First-principles data

[HSE] LiNd2O3H in Immm, (010) facet, 5.5 Å film: electron affinity = 1.88 eV
[GGA-PBEsol] Fe9Al2Ga in Immm: formation energy from the elements = -0.17 eV per atom
[HSE03+SOC] Cs2Li3I5 in C2/m: calculated band gap = 4.36 eV
[GGA-PBEsol] Ti2Ni2Sn in P42/mnm: K0 = 160 GPa
[GGA-PBEsol] SrCo2Ga2 in I4/mmm: formation energy from the elements = -0.22 eV per atom
[r2SCANh] BaMg2SbBi in Cm: calculated band gap = 1.47 eV
[PBEsol+DMFT] Na2MoCl6 in P-31m: largest long-lived d-shell local moment in the paramagnetic state = 1.857 μ_B, maximum short-time (τ = 0) d-shell moment = 2.262 μ_B
[HSE] Ta3W2Ru in P4/mmm, (110) facet, 9.0 Å film: electron work function = 4.75 eV
[r²SCAN] Ti3Al in P63/mmc, Nb substituting for Al, 1 in 6: cell length a = 5.776 angstrom, c-axis lattice parameter = 4.647 angstrom, doped-site bond distance d_avg, averaged over the 12 nearest neighbours = 2.879 angstrom, per-atom volume change ΔV/V0 = 1.341 %
[DFT-LDA] NaCl-type plutonium monoselenide: DOS within ~0.4 eV of EF = 3.061 states/eV per atom, spin polarisation in the vicinity of the Fermi level = 89.61 %, largest on-site spin moment = 4.988 μ_B
[r²SCAN] YHg3 in P63/mmc, (0001) facet, 9.7 Å film: electron work function = 3.94 eV
[HISS] IrB in P4/nmm, (100) surface, 4.3 Å film: electron work function = 5.26 eV
[HSE] Sc2N in R-3m, (11-20) facet, 9.6 Å film (remark: doubtful: it includes the strain energy of another functional's geometry): γ_surf = 1.73 J/m2
[rev-vdW-DF2] Mn3Ir in Pm-3m, (111) surface, 6.2 Å film (remark: doubtful: the cells may be in different spin or electronic states, so their differences needn't come from the stated change): net magnetization = 0.50 μB per atom
[HSE] Ti2Pt9Ge in P4/mmm, neutral O_{i} defect, 24-atom cell: DOS within ~0.4 eV of EF = 0.392 states/eV per atom
[r²SCAN] CeAgSi2 in Cmcm, (001) facet, 8.3 Å film: net magnetization = 0.21 μB per atom
[GGA-PBEsol] KNa2P in Pmmn: θD^el = 271.2 K
[GGA-PBEsol] MnNi6Zn in P4/mmm, neutral Ni_{Mn} defect, 32-atom cell, from the pure elements: formation energy = 0.47 eV
[r²SCAN] Ti3TlC in Pm-3m: cell length a = 4.240 angstrom, density = 7.841 g/cc, mean distance to the closest neighbouring atom = 2.296 angstrom, average distance d_avg from Tl to the 12 nearest atoms = 2.998 angstrom; vs measured: a = 4.209 Å (cubic antiperovskite)
[HSE12] Hf3Ti2C2N3 in Imm2: DOS within ~0.2 eV of EF = 0.225 states/eV per atom
[rVV10] OsClBr3 in Cc, Fe_{Os} defect, 1 in 6: total magnetization of the cell = 16 μ_B, largest on-site spin moment = 3.631 μ_B
[r²SCAN] Ga7AlSb8 in Pmm2, neutral V_{Ga} defect (site 2 of 5), 32-atom cell: average outward displacement of the defect's nearest neighbors = -0.232 angstrom, largest atomic shift in the host crystal = 0.260 angstrom
[optB88-vdW] BaGaAl in P4/nmm, (100) facet, 8.9 Å film: electron work function = 2.99 eV
[TM] Y2IrGa in P4/mmm: DOS within ~0.4 eV of EF = 0.503 states/eV per atom
[HSE] Sr2NiF6 in P-3m1: formation energy from the elements = -3.47 eV per atom
[r2SCAN+D3(BJ)] PtSeTe in C2/m, vanadium replacing Pt (next to 6 Se), 1 in 12: DOS within ~0.4 eV of EF = 0.294 states/eV per atom, spin polarisation in the vicinity of the Fermi level = 16.95 %, total magnetization of the cell = 2.239 μ_B, largest on-site spin moment = 2.053 μ_B
[BEEF-vdW] CuGeSiP3 in Cm, (010) facet, 7.5 Å film: electron affinity = 5.28 eV
[HSE] MgNb2Ir2 in P4/mbm, (100) facet, 7.6 Å film (remark: doubtful: it includes the strain energy of another functional's geometry): γ_surf = 2.70 J/m2
[DFT-LDA] RhPt4Cu7 in P-3m1: DOS within ~0.4 eV of EF = 0.564 states/eV per atom
[HSE] Ca5PdAg4 in P4/mmm (remark: doubtful: it includes the strain energy of another functional's geometry): formation energy from the elements = -0.35 eV per atom
[HSE] BaPdZn2 in Cmcm, (001) facet, 7.6 Å film: DOS within ~0.2 eV of EF = 0.355 states/eV per atom
[HSE] Mg3HfIn4 in C2/m, Zn substituting for In, 1 in 16: DOS within ~0.4 eV of EF = 0.387 states/eV per atom